DFT results

Calculations on the (10-11) surface of Ba4HfRu3O12 in R-3m (ending in Ba over O, from the bulk band edges) with HSE06 yield an EA of 2.62 eV.
Calculations on a self-trapped hole in orthorhombic Ba2SiO4 in Pnma with r2SCAN yield a polaron self-trapping energy of 0.72 eV, a height of the level above the top of the valence band of 1.95 eV, an energy cost of the lattice distortion of 1.23 eV and a hopping energy barrier E_hop of 0.09 eV.
With r2SCAN, we obtain for the dilute point defect O(C) in Ru2GdSiC in Cmcm, No. 63 a ΔH_sol at saturation of 2.57 eV and a solute-induced volume change of -0.4 Å³ per solute atom.
Calculations on Ba2SeI2 in R-3m, No. 166 with HSE06 yield a calculated bandgap in the monolayer limit of 3.82 eV.
With r2SCAN, we obtain for the (V(Zn)–V(Zn)) defect complex in InGaZnO4 (indium gallium zinc oxide) in P2/m, No. 10 (alloy in an ordered configuration) (remark: v_Zn–v_Zn(-4) may not be converged; v_Zn–v_Zn can rearrange into a lower defect) a lowest energy found at a separation of 4.61 Å relative to the nearest-neighbor pair (charge state -4) of -0.10 eV and a lowest energy found at a separation of 4.68 Å relative to the nearest-neighbor pair (charge state -4) of 0.02 eV.
Calculations on Dy on Ca's site in Ca9CdO10 in C2/m (site 4h at 0 0.3 0.5, in the growth that favours it most) with r2SCAN with HSE06 band edges (remark: further charges may be stable) yield a defect formation energy at the valence band maximum (q = +1) of -2.50 eV and a defect formation energy at the valence band maximum (q = -1) of 7.13 eV.
Calculations on the point defect V(Ag) in AgCuAl2Te4 (silver copper aluminum telluride) in I-42m, No. 121 (under the most favorable growth conditions for the defect) with r2SCAN+rVV10 with HSE06 band edges yield a formation energy for E_F in the middle of the band gap of -0.27 eV.
Calculations on F on Se's site in Cu3VSe4 in P-43m with r2SCAN with HSE06 band edges yield a ZPL position for electron capture by a center of charge +1 of 1.11 eV, a relaxation energy for electron capture in charge state +1 of 0.09 eV, a luminescence peak if a centre of charge +1 captures an electron radiatively of 1.02 eV and an emission bandwidth at room temperature for electron capture by a center of charge +1 of 0.16 eV.